{"formula": "TiAl3-type VPt3", "case": "biaxially strained by +2.4% in the (001) plane", "xc": "r²SCAN", "near-Fermi-level density of states (DOS, window half-width ≈ 0.2 eV) [states/eV per atom]": 0.855, "mean magnitude of the group velocity on the Fermi surface [10⁵ m/s]": 3.467, "spin polarisation in the vicinity of the Fermi level [%]": 51.10, "largest single-site spin moment (m_max) [Bohr magnetons]": 1.382, "experiment": "unstrained VPt3 (phase not stated): ordered moment = 1 μB (for V, 1.7 K, atomically ordered)"}
{"formula": "Mo3Co4Ni5", "sg": "P4/mmm", "case": "-1.5% uniaxial strain along [110]", "xc": "GGA-PBEsol", "computed energy gap [eV]": 0.00}
{"formula": "LaBiIn2O6 (lanthanum bismuth indium oxide)", "sg": "Pmn21", "case": "biaxially strained by +1% in the (010) plane", "xc": "DD-PBE0", "computed E_g^dir [eV]": 4.173, "median optical transition energy [eV]": 7.955}
{"formula": "MoRu2B4 (molybdenum ruthenium boride)", "sg": "Immm", "case": "fixed MoFe2B4 cell", "xc": "WC", "near-Fermi-level density of states (DOS, window half-width ≈ 0.2 eV) [states/eV per atom]": 0.508}
{"formula": "Rh3Ni5 intermetallic", "sg": "I-4m2", "xc": "HSE", "near-Fermi-level density of states (DOS, window half-width ≈ 0.2 eV) [states/eV per atom]": 0.356, "spin polarisation in the vicinity of the Fermi level [%]": -61.24, "largest single-site spin moment (m_max) [Bohr magnetons]": 1.132}
{"formula": "HfSi3C4", "sg": "P-43m", "case": "Imm2 chemical order, 50% hetero-pairs", "xc": "LDA", "V/N [Å3/atom]": 11.4}
{"formula": "Ti3Cr2C2N3", "sg": "I4mm", "xc": "PET-OMat-S (machine-learned potential)", "enthalpy of formation [eV atom⁻¹]": -0.93}
{"formula": "HgBe6Te7 (mercury beryllium telluride)", "sg": "I-4m2", "xc": "MACE-MPA-0 (machine-learned potential)", "minimum optical phonon frequency ω_min at the Γ point (imaginary modes negative) [cm-1]": 27.28}
{"formula": "Sr5Pt4 intermetallic", "sg": "C2/m", "xc": "MACE-MPA-0 (machine-learned potential)", "enthalpy of formation [eV atom⁻¹]": -0.75}
{"formula": "SiPH6F", "sg": "R3m", "xc": "rev-vdW-DF2", "V/N [Å3/atom]": 14.3}
{"formula": "Pb3SrTa2S9 (lead strontium tantalum sulfide)", "sg": "P-3m1", "xc": "HSE", "density [g/cm³]": 5.494, "mean distance to the closest neighbouring atom [Å]": 2.542, "lattice parameter a [Å]": 6.870, "length of lattice vector c [Å]": 10.05, "S-site bond distance averaged over the first neighbor shell [Å]": 2.478}
{"formula": "RbTlSc2Se4 (rubidium thallium scandium selenide)", "sg": "P-6m2", "case": "fixed RbTlSc2S4 cell", "xc": "HSE", "computed energy gap [eV]": 1.48}
{"formula": "HfTiZr2O2 (hafnium titanium zirconium oxide)", "sg": "Cm", "xc": "HSE", "computed energy gap [eV]": 0.00}
{"formula": "K2SeF2Cl4", "sg": "I4/mmm", "xc": "WC", "remark": "doubtful: it includes the strain energy of another functional's geometry", "enthalpy of formation [eV atom⁻¹]": -1.52}
{"formula": "PdIr2Si2 (palladium iridium silicide)", "sg": "P-3m1", "xc": "GGA-PBEsol", "density [g/cm³]": 12.71, "mean distance to the closest neighbouring atom [Å]": 2.426, "lattice parameter a [Å]": 4.031, "length of lattice vector c [Å]": 5.078, "avg. NN distance at the Pd site (6 neighbors) [Å]": 2.554}
{"formula": "Pt2SnSi (platinum tin silicide)", "sg": "P21/m", "xc": "GGA-PBEsol", "density [g/cm³]": 12.56, "mean distance to the closest neighbouring atom [Å]": 2.525, "lattice parameter a [Å]": 5.386, "lattice parameter b [Å]": 3.870, "length of lattice vector c [Å]": 6.812, "β (conventional cell) [deg]": 90.06}